Crystal	Space group	Case	Functional	Result	lab value
trigonal silicon monofluoride (SiF)	P-3m1	-	BSE on r2SCAN	fluorine K-edge XANES linear dichroic signal 1.51 Mb; BSE depth of the lowest-energy F K-edge XAS peak below the CBM 0.5 eV	-
delafossite CuRhO2	R-3m	-	DFT-r2SCAN	shear modulus G 49 GPa; Young's modulus 134 GPa	-
NaTiWCo2As3	P3m1	-	DFT-HSE06	calculated smallest valence-to-conduction band separation at the same k-point 1.55 eV	-
orthorhombic Be3CoS4	Pmn21	-	DFT-r2SCAN	density ρ 2.88 g/cc; signed distance to the hull of all other phases (positive above) 41 meV per atom; cohesive energy 4.50 eV/atom	-
SiC	Pbca	-	DFT-r2SCAN	high-frequency dielectric constant ε_∞ (r2SCAN) 6.45	SiC (3C, F-43m): electronic permittivity = 6.38 (298 K)
Rb2KBi3O9	P4/mmm	(101) surface	DFT-r2SCAN	surface energy σ 0.8 J m⁻²	-
BaAg3Se3	Cmcm	-	DFT-r2SCAN	optical transmission window width above the lowest-energy plasmon 0.36 eV; photon-energy span of the hyperbolic band 0.33 eV; CIE 1976 a,b chroma 18; L* value 43; redness (a*) -1; b* value -18	-
rhombohedral Ti2PTe2	R-3m	-	HSE06+D3	enthalpy of formation -1.1 eV/atom	-
tetragonal Ag4Cd3Zn	P4/mmm	-	DFT-r2SCAN	volume 18 Å3/atom	-
L10 TiIr	-	-	DFT-r2SCAN	degree of current spin polarization (negative when minority-spin dominated) 0.00 %; smallest principal plasma frequency 5.61 eV; largest principal plasma frequency 7.22 eV; resistivity scaling figure of merit ρ_0 × λ 6.8 10⁻¹⁶ Ω m²; product of bulk resistivity and mean free path along the most favourable axis 5.3 10⁻¹⁶ Ω m²; product of bulk resistivity and mean free path along the least favourable axis 8.0 10⁻¹⁶ Ω m²	-
AgCuZn2Au2Si2Te8	P1	-	phonons at Γ and the response to a field (r2SCAN)	relative permittivity ε_r (static, AMSET input) 13.5; effective polar-mode energy E_po 12 meV	-
rhombohedral AcCdPO	R-3m	-	DFT-HSE06	calculated smallest valence-to-conduction band separation at the same k-point 1.12 eV	-
RhIr2Sn3	Pnma	-	DFT-r2SCAN	incompressibility 140 GPa	-
half-Heusler TaCoSn	-	-	DFT-r2SCAN	density ρ 11.48 g/cc; signed distance to the hull of all other phases (positive above) -110 meV per atom; cohesive energy 5.56 eV/atom	-
trigonal MgMnTeO6	P-31c	-	DFT-HSE06	enthalpy of formation -1.6 eV/atom	-
orthorhombic Y3RhO	Pnma	spin-orbit: if heavy	DFT-r2SCAN	minimum over directions of the phonon-limited resistivity ρ at 300 K (r2SCAN, with SOC correction if any) 199.89 μΩ cm; resistivity anisotropy ρ_max/ρ_min (r2SCAN, with any spin-orbit correction) 1.23; electrical resistivity due to phonon scattering at 77 K in the Ziman approximation, using r2SCAN with any correction for spin-orbit interaction 41.28 μΩ cm; (1/ρ)(dρ/dT) of the phonon-limited resistivity at 300 K in r2SCAN with any SOC correction 0.351 % per K; electron Drude lifetime τ_D at T = 300 K from r2SCAN, with spin–orbit correction if any 5.5 fs; ħω_p (r2SCAN, incl. any SOC correction) 2.05 eV	-